First-principles data

Q: What does transition-state theory on HSE06-D3(BJ)//r²SCAN+rVV10 give for the reaction [C6H6N]* + LaCp3 → C5H5* + [C6H6N]La(C5H5)2 (LaCp3 = tris(cyclopentadienyl)lanthanum) at a full inhibitor layer of aniline (bound by aniline + OH* → C6H6N* + H2O; 4.2 per nm²) on amorphous HfO2 with 6.7 OH per nm² (1.19 nm² cell, gas at 10 Pa) (remark: not checked against measurements; from a constrained structure, not a true saddle; one patch of a glass that a learned potential made; the constraint may raise the top; with estimated vibrations)?
A: The log₁₀ of the net reaction rate per surface site (s⁻¹) at 150 °C, side reactions ignored is -19.9, the log₁₀ of the net reaction rate per surface site (s⁻¹) at 250 °C, side reactions ignored is -16.5 and the log₁₀ of the net reaction rate per surface site (s⁻¹) at 350 °C, side reactions ignored is -14.1.